DFT results

Task: estimate the r2SCAN meta-GGA result for a zincblende AlN(110) slab (12.4 Å film).
Answer: surface energy σ 2.54 J m⁻²